Simulation summary

KRb3Cl4F4 (Amm2) | WC (remark: doubtful: it includes the strain energy of another functional's geometry) | enthalpy of mixing ΔH_mix from the I4/mmm end members RbClF and KClF 3.448 meV atom⁻¹
K3RbCl4F4 (Amm2) | WC (remark: doubtful: it includes the strain energy of another functional's geometry) | enthalpy of mixing ΔH_mix from the I4/mmm end members RbClF and KClF 3.953 meV atom⁻¹